Pt4Pd6LiAg in I4/mmm, #139 | MACE-MPA-0 (machine-learned potential) | cell volume per atom 15.5 Å³/atom